Simulation summary

At the r²SCAN+rVV10 level, a surface O atom (bonded to 2 Hf, and to Ti of the adsorbate; 0.3 Å above the adsorbate-free surface's top heavy atom; one of 2 alike) beside reacted TiCl4 (split into Cl3Ti (on Hf and O) and Cl (on Hf)) on bare monoclinic-phase HfO2 (001) substrate (coverage 0.95 per nm²) (remark: the surface is metastable, as it has a lower form; other products may be lower) shows a minimum O–Hf bond length of 2.06 angstrom, a longest O–Hf bond length of 2.24 angstrom and an O–Ti bond length to the adsorbate of 1.82 angstrom.
According to rev-vdW-DF2//r²SCAN+rVV10, MoCl5 adsorbed on a full inhibitor layer of acetic acid (bound by AcOH + OH* → C2H3O2* + H2O; 4.5 per nm²) on hydroxylated m-ZrO2(-111) slab carrying 4.5 bridging OH per nm² (1.33 nm² cell) (remark: not checked against measurements) has a molecular E_ads, negative for exothermic adsorption of -0.61 eV.
At the DD-r²SCAN level, a complex of As incorporated on the Si sublattice and H at an interstitial site (As_Si–H_i) in α-quartz silicon(IV) oxide (net spin 0 μB at charge 0 and 1 μB at charge -1) (remark: it has rearranged away from the named sites; one charge is never the lowest (negative U); one vibration describes it poorly; from an extrapolated curve; such values missed their lab check) shows a mean number of phonons emitted (Huang–Rhys factor) on relaxing in charge state -1 from the charge 0 geometry of 78.
According to optB88-vdW//rev-vdW-DF2, H loss from CHCHCH* to give CHCCH* and H* on the Si-terminated (10-11) facet of hexagonal-phase MoSi2 (remark: not checked against measurements) has a reaction energy for separately adsorbed reactants and products of 0.30 eV.
According to HSE06, a complex of F incorporated on the O sublattice and N incorporated on the O sublattice (FO–NO) in theta-aluminum(III) oxide (in its lowest form at each charge) (remark: not checked against measurements) has a trap level Et − Ev (0/2-) of 6.47 eV, a linear pressure coefficient of ε(0/-2) − E_VBM of 16 meV/GPa and a shift per unit pressure of the (0/-2) trap depth measured from the conduction band edge, EC − ET of 29 meV/GPa.
According to RPBE//rev-vdW-DF2, the reaction MoCl5* → MoCl4* + Cl* on Mo(110) precovered with 5.3 NH per nm² (1.12 nm² cell) (remark: the layer rearranges into a higher form than its reference, and a lower one may exist; the clean surface's value is doubtful; further bonds break past the saddle) has a ΔETS relative to the clean surface (gas-phase reference for both) of 0.61 eV.
According to r²SCAN+rVV10, the reaction Hf-O + HCl → Hf-Cl + H-O of one molecule with one Hf-O bond in HfSiO4 glass (at one 2.24 Å bond picked as typical, with the attacked Hf bonded to 6 O, and the leaving O to 1 Si and 2 Hf at angles of 104° and 127° to the bond, in the product) (remark: a learned potential made the glass; other bonds change too; the molecule splits at another bond first; the attacked bond doesn't fully break) has a Bader effective charge of the Hf being attacked of 2.60 e, an AIM charge on the departing oxygen atom of -1.48 e, a net atomic charge of the molecule's Cl from Bader analysis of -0.65 e and a transferred-H Bader charge of 0.69 e.
According to rev-vdW-DF2 on r²SCAN+rVV10 geometries, isolated Hf atom on defective free-standing ML 1H-MoSe2 (one V_Se, upper Se sublayer) (remark: not checked against measurements; from below, a trap on the path costs more to leave; the highest hop lies on one face, not in the crossing; assumes that the spin changes freely; leaving the opening costs more) has a ΔE‡ for downward passage through the sheet, relative to the landing site on the upper face of 4.24 eV.
At the rev-vdW-DF2 level, the dissociation of SiI3N(C(CH3)(NCH3))(CH3)* into Me-amd* and SiI3* on the Si-terminated (011) surface of MnP-type RhSi (axes b < a < c) (Me-amd: N,N'-dimethylacetamidinate) (remark: this method missed its lab check; a lower, chelated state may have been missed; only an estimate, as no saddle converged; a reactant or product has no intact minimum; further bonds break past the saddle) shows an Ea from the adsorbed reactant of 0.55 eV.
According to r²SCAN molecular dynamics, one impact of a neutral 25 eV He atom on clean (100) surface of tungsten (incident along the normal, on a line that passes 1.87 Å from W at the top and 0.60 Å from W 1.5 Å below the top, slab at 0 K, at the moment of the greatest force on the projectile) (remark: one trajectory, not a mean) has a F_projectile of 66.0 eV/Å, an instantaneous distance of the projectile from the nearest tungsten atom of 1.09 angstrom, a depth of the impinging particle referenced to the topmost atom of the host (positive downwards) of 0.71 angstrom and a projectile kinetic energy Ek of 7.37 eV.
At the HISS level, a Si dangling bond (backed by three N) with added S near the interface of SiO2 on Si3N4 (2.0 Å into the amorphous Si3N4 from interface 1) (remark: one site in one model; shallow levels aren't counted; a lower structure may be missing; the passivant also bonds to other atoms) shows a stable charge state at the a-Si3N4 VBM of 1 e and a thermodynamically stable charge state for EF at the a-Si3N4 CBM of -1 e.
At the r2SCAN level, a Zn atom (bonded to 4 O; 3.75 Å from the defect) at interstitial H (charge -1; as a hydroxyl; nearest metals Zn at 2.4 Å, Zn at 2.4 Å, Zn at 2.6 Å, Zn at 2.6 Å and Zn at 3.3 Å) in Ga-Zn-O in the amorphous phase (Ga:Zn at. ratio 1:5) (remark: not checked against measurements; a learned potential made the glass; it may ionize in a larger cell; metals trap two of the electrons, and in HSE06 such forms are almost never as stable as charge +1; includes a lasting rearrangement of the glass; without the cell's charged background, about 0.2 eV higher per unit of positive charge; with the core hole its sign may differ) shows an initial-state Zn 1s binding energy relative to the average for zinc in the defect-free film of -0.48 eV and an initial-state Zn 1s core-level binding energy shift relative to the same atom in the defect-free structure of 0.00 eV.
According to r2SCAN, the P21/c monoclinic phase of HfO2 with Y dopants on 12.5% of cation sites and Nb co-dopants on 12.5% (stress-free, one quasi-random Hf24Y4Nb4O64 cell) (remark: not checked against measurements) has an average high-frequency dielectric constant ε∞ of 4.70.
At the r²SCAN+rVV10 level, dicobalt hexacarbonyl tert-butylacetylene adsorbed on bare amorphous InGaZnO4 (coverage 0.86 per nm², intact) (remark: one small patch, and a learned potential made the glass) shows a net charge of the adsorbed species by Bader partitioning of 0.01 e and a vacuum-level change caused by the adsorbate of -0.53 eV.
According to r²SCAN ΔSCF on r²SCAN+rVV10 geometries, a Cl atom (bonded to Si; Cl-Si 2.05 Å; one of 2 alike) of intact adsorbed Si2Cl6 on bare C54-TiSi2(001) (coverage 0.64 per nm²) (remark: its lab check passed, but had no case like this; the thin slab distorts; the surface is metastable, as it has a lower form; partly dissociated, with a bond stretched by over 18%; at best metastable, as a reacted form is lower; a bond of the surface opens; a charge-transfer final state, so the main line may lie higher) has a Cl 2p3/2 binding energy (referenced to the Fermi level, calibrated to one measured line) of 199.92 eV.
According to r²SCAN+rVV10, the etch step HCl(g) → Cl (on 2 Ni) + H (on 1 Si) (HCl breaking its H-Cl bond) on clean (010) facet of NiSi (space group No. 62, Pnma setting, b shortest) (1.13 nm² cell) (remark: the surface is metastable, as it has a lower form) has a Cl-H separation at the saddle point (bond broken in the reaction) of 1.40 angstrom and a ν_imag of the transition state (lower bound) of 70 1/cm.
According to PBEsol, a 2-atom Mo cluster on Si(100)-(2×1), with one F on each dimer atom (lowest form found, including any reaction with the surface) (remark: the same calculation in r2SCAN+rVV10 missed its lab check; an atom lies within the surface; includes the cost of raising sunken adatoms to the surface; it reacts with the surface, and a lower structure may well be missing) has a −E_form per atom of the adsorbed cluster, relative to isolated adatoms (positive = stable) of 0.47 eV.
At the r²SCAN on HSE06 geometries level, a missing N atom (VN) in wurtzite aluminium nitride (charge -2, spin 1/2, about Cs symmetry, nucleus: N with 4 Al at 1.85 to 2.04 Å, 2.04 Å from the atom with the most spin) (remark: in a test radical the isotropic part was over 25% off the all-electron value) shows an isotropic hyperfine parameter A_iso of ¹⁴N of 26.5 MHz and a ¹⁴N dipolar HFCC A_dip (A∥ = A_iso + 2A_dip) of 1.75 MHz.
According to B2GP-PLYP-D3(BJ)//ωB97X-D3(BJ), the gas-phase dissociative electron attachment e⁻ + TaCl4(OEt) → TaCl4⁻ + OEt (remark: not checked against measurements; a ground state's spin is unsure; a structure keeps a stray imaginary mode) has a thermochemical onset at 0 K of 2.55 eV.
According to DD-RSH-CAM, Al at an interstitial site (Al_i) in cubic yttrium sesquioxide (remark: a lower state may be missing; the carriers may be the host's own; a charge may not be stable; the host's gap may be too wide; this method missed its lab check) has a trap level Et − Ev (0/-) of 6.15 eV and a trap depth Ec − Et (0/-) of 0.93 eV.
At the r2SCAN level, a Ga atom (neighbours O at 1.85, 1.91 and 1.91 Å; H at 1.60 Å; nearest metal Zn at 2.84 Å; 1.6 Å from the defect) at an O vacancy holding one H (charge +1; as H on metal; the missing O was bonded to 1 Ga and 3 Zn; nearest metals Ga at 1.7 Å, Zn at 2.1 Å, Zn at 2.4 Å, Zn at 2.8 Å and Zn at 3.3 Å) in amorphous In-Ga-Zn-O (In:Ga:Zn = 1:3:6) (remark: such values missed their lab check; a learned potential made the glass) shows a nuclear quadrupole coupling constant C_Q of ⁷¹Ga of -11.3 MHz and a quadrupole asymmetry parameter η of 0.36.
According to vdW-DF2, PCl3/CoSi2(111), clean surface, Si-Co-Si trilayer termination (coverage 0.91 per nm², intact) (remark: not checked against measurements; at best metastable, as a reacted form is lower in r2SCAN+rVV10) has a ΔE_ads (negative means binding) of -0.63 eV.
According to r2SCAN, Y incorporated on the Al sublattice (YAl) in ordered In0.125Al0.875N (Cm) (an ordered alloy, on the 2a site with 4 N neighbours at a mean 1.91 Å) has a minimum Y–N interatomic distance in charge state +1 of 2.17 angstrom, an Y displacement from the ideal lattice site, charge state +1 of 0.08 angstrom, a minimum Y–N interatomic distance in charge state 0 of 2.18 angstrom and an Y displacement from the ideal lattice site, charge state 0 of 0.04 angstrom.
According to CCSD(T)//ωB97X-D3(BJ), gaseous IrHF3 (name: trifluorohydridoiridium) (remark: not checked against measurements) has a vertical ionisation energy (VIE) of 10.84 eV, an adiabatic ionization energy of 10.18 eV, an EA_vert of 2.52 eV, an electron affinity E(optimized neutral) − E(optimized anion) of 3.86 eV and a vertical detachment energy of the anion of 4.52 eV.